{"formula": "Mg3Cd3Zn6Se11S", "sg": "P31m", "xc": "DFT (PBEsol)", "density [g/cm³]": 4.821, "mean distance to the nearest neighbour [Å]": 2.470, "lattice constant a [Å]": 7.082, "lattice constant c [Å]": 13.50, "mean distance from S to its 4 nearest neighbours [Å]": 2.410, "mean distance from Se to its 4 nearest neighbours [Å]": 2.526}
{"formula": "CoCu (11-20)", "sg": "P-6m2", "case": "d_slab = 4.9 Å", "xc": "DFT (PBE)", "net magnetic moment [μB per atom]": 0.89}
{"formula": "Ge3Si (11-20)", "sg": "R3m", "case": "film thickness: 6.0 Å, termination: H", "xc": "DFT-LDA", "ionization potential [eV]": 4.75}
{"formula": "mercury sulfide (10-10)", "sg": "P6_3mc", "case": "d_slab = 11.0 Å", "xc": "DFT-LDA", "electron affinity [eV]": 5.18}
{"formula": "galena (lead sulfide)", "sg": "Fm-3m", "case": "(110) slab, d_slab = 10.4 Å", "xc": "r2SCAN meta-GGA", "electron affinity [eV]": 4.19, "measured": "PbS (Fm-3m): electron affinity 4.6 eV (300 K)"}
{"formula": "Co3Pd", "sg": "Imm2", "xc": "MACE-MPA-0 (machine-learned potential)", "formation energy [eV per atom]": 0.08}
{"formula": "Hf3Zr2N5", "sg": "C2/m", "xc": "DFT (PBE)", "density of states within about 0.4 eV of the Fermi level [states/eV per atom]": 0.302}
{"formula": "Heusler Ni2MnIn (110)", "case": "d_slab = 8.6 Å", "xc": "DFT (PBE)", "mean distance to the nearest neighbour [Å]": 2.533, "distance between the film's outermost nuclei [Å]": 7.136, "shortest distance between two atoms [Å]": 2.478}
{"formula": "PbSn (11-20)", "sg": "R-3m", "case": "d_slab = 6.8 Å", "xc": "MACE-MPA-0 (machine-learned potential)", "surface energy [J/m²]": 0.24}
{"formula": "BiSbSeTe2", "sg": "R3m", "case": "atomically thin sheet, 3 ML", "xc": "PBE+D3(BJ)", "remark": "doubtful", "electron affinity [eV]": 4.63}
{"formula": "3C-silver", "case": "Pd at a substitutional site (Pd_Ag), on 1 of 27 sublattice sites", "xc": "PET-OMat-S (machine-learned potential)", "substitution energy [eV]": -0.26}
{"formula": "CsRbH2 (11-20)", "sg": "R-3m", "case": "d_slab = 10.7 Å", "xc": "revTPSS", "calculated smallest direct gap [eV]": 2.498}